DFT results

formula & space group & theory & magnetic moment per atom [μB/atom] \\
\hline
BaCo3O4 & Cmmm & GGA-PBEsol & 0.5 \\